r²SCAN run on CZGS [Ama2] finished: ΔH_f = -0.47 eV per atom